Simulation summary

According to HSE06 on r2SCAN geometries, an In atom (neighbours O at 2.12, 2.12, 2.13, 2.14 and 2.22 Å; nearest metal Zn at 3.12 Å; 5.06 Å from the defect) at an O vacancy holding one H (charge 0; as H on metal; the missing O was bonded to 2 In, 1 Ga and 1 Zn; nearest metals In at 1.9 Å, In at 2.1 Å, Zn at 2.2 Å, Ga at 3.3 Å and Ga at 3.4 Å) in a-InGaZnO4 (remark: a learned potential made the glass; it may ionize in a larger cell; this form is never the stable one in HSE06) has a local s spin magnetization inside the PAW sphere of 0.003 electrons, an on-site p spin magnetisation within the PAW radius of 0.000 electrons and a spin-up minus spin-down d occupation in the atom's PAW sphere of 0.000 electrons.